Simulation summary

Crystal, System, Theory, Interatomic distance R(Ir-C) for the bond cleaved during the reaction [angstrom], Ir-C Mayer bond order (bond broken by the reaction), Interatomic distance R(Al-C) for the bond cleaved during the reaction [angstrom], Al-C Mayer bond order (bond broken by the reaction), Ir-C internuclear distance for the bond formed in going from reactants to products [angstrom], Mayer bond order of the Ir–C bond formed in the reaction
transition state of the gas-phase ligand exchange Ir(EtCp)(CO)2 + Al(CH3)3 → Ir(CH3)(CO)2 + Al(EtCp)(CH3)2, "singlet pathway, elementary step 1 of 2", ωB97X-D3(BJ), 2.22, 1.27, 2.00, 0.93, 2.80, 0.15